Computed values

Mn8FeCoGa2 [P-1] was studied in r²SCAN (remark: doubtful: it includes the strain energy of another functional's geometry), where its energy of mixing from Mn4FeGa and Mn4CoGa in the C2/m structure equals -0.659 meV/atom.